DFT results

diffusion of the Ir vacancy along the coincidence interface of IrAl(110) with O-terminated α-quartz SiO2(0001) (matched at 10:6 surface cells, rotated by 0°, SiO2 strained by 1.4% and -0.6%) was studied in r²SCAN (remark: this method missed its lab check; an idealized interface), where its barrier height for diffusive migration along [001] equals 3.66 eV, its barrier height for diffusive migration along [1-10] equals 3.00 eV, its minimum migration barrier over directions, relative to the bulk value equals -1.78 eV and its migration barrier in the easiest direction minus the bulk's, plus the segregation energy equals -2.09 eV.
diffusion of the pair of substitutional S and a vacancy on Ru sites along the coincidence interface of RuAl(110) with Ti(0001) (CSL-type match of 10:18 surface cells, in-plane rotation 5.3°, Ti strain -2.2% and -4.2%) was studied in GGA-PBEsol (remark: the same calculation in r2SCAN missed its lab check; an idealized interface; metastable, as the host can rebuild around the defect; a path might leave an antisite behind), where its barrier height for diffusive migration along [001] equals 3.25 eV and its barrier height for diffusive migration along [1-10] equals 3.25 eV.